Computed values

[r2SCAN with semicore states] amorphous InGaZnO4, O atom (bonded to 1 In, 1 Ga and 2 Zn at 1.85 to 2.22 Å), defect-free, quenched sample 6 (remark: such values missed their lab check; a learned potential made the glass): quadrupole coupling C_Q of ¹⁷O = 2.72 MHz
[rev-vdW-DF2] the reaction Ru(Me-amd)(CO)* → Ru(CO)* + Me-amd* on Ru(10-11), Me-amd: N,N'-dimethylacetamidinate (remark: this method missed its lab check; close to its periodic image, so may depend on the cell's size): activation barrier from the adsorbed reactant = 0.49 eV
[r2SCAN+rVV10] a-SiO2 slab with 4.1 surface OH per nm², reaction O-H* + Hf(NMe2)4 → O-Hf(NMe2)3* + HNMe2 (Hf(NMe2)4 = tetrakis(dimethylamido)hafnium) at a full inhibitor layer of trimethoxy(phenyl)silane (bound by SiPh(OMe)3 + H* → SiC8H11O2* + CH4O; 2.1 per nm²), less one molecule per cell,, lateral cell area: 1.45 nm² (remark: not checked against measurements; a higher saddle may lie on the way; an unconfirmed saddle; one patch of a glass that a learned potential made; the reference layer relaxed to a lower form; the slab has a lower form): transition-state energy (relative to the separated reactants) = -0.85 eV, activation barrier (from the adsorbed state) = 0.16 eV
[GGA-PBEsol] o-HfO2 in No. 29, Al hopping between interstitial positions, path: the lowest for long-range travel along one line, charge +1 (remark: not checked against measurements): lowest principal value of the saddle's elastic dipole less the ground state's orientation average (positive if it expands the crystal) = -5.9 eV, middle principal value of the saddle's elastic dipole less the ground state's orientation average (positive if it expands the crystal) = 2.4 eV, highest principal value of the saddle's elastic dipole less the ground state's orientation average (positive if it expands the crystal) = 11.8 eV
[r2SCAN+rVV10] Si(110), with one F on each top Si atom, etch step (*Si)(*SiF)2SiF + H2O(g) + H2O(g) → (*Si)(*SiF)2Si(OH) + HF(g) + H2O(g) (H2O replacing F, with a second H2O as the proton's relay), 1.25 nm² cell (remark: its k-points omit Γ, so the gap may be too wide): lowest unoccupied level of the slab (after the step, with any gaseous product gone, relative to vacuum) = -4.90 eV
[HSE06 on r2SCAN geometries] amorphous 1:3:2 indium-gallium-zinc oxide, O atom (bonded to 2 Ga and 1 Zn; 2.61 Å from the defect) at an O vacancy holding two H (charge +2; as one H on metal and a hydroxyl; the missing O was bonded to 1 In, 1 Ga and 2 Zn; nearest metals Ga at 1.7 Å, Zn at 2.1 Å, Zn at 2.3 Å, In at 2.8 Å and Ga at 3.5 Å) (remark: such values missed their lab check; a learned potential made the glass): quadrupole coupling C_Q of ¹⁷O = 5.62 MHz
[PBEsol ΔSCF on r2SCAN+rVV10 geometries] pristine Mo(110), surface Mo atom (bonded to 10 Mo, and to 2 C of the adsorbate; 0.1 Å above the adsorbate-free surface's top heavy atom; one of 2 alike) beside intact adsorbed benzene, θ = 0.89 nm⁻² (remark: its lab check passed, but had no case like this): core-level Mo 3d5/2 binding energy (from the Fermi level, calibrated to one measured line) = 227.76 eV, core-level Mo 3d5/2 binding-energy shift (relative to the substrate's own line) = -0.14 eV